Computed values

compound, symmetry, theory, remark, lowest optical phonon frequency at Γ (imaginary shown as negative) [cm^-1]
InKSe, "Cmcm, No. 63", LDA, -, 48.22
HO2PbV, "P4/mmm, No. 123", BLYP, not the ground state, -46.98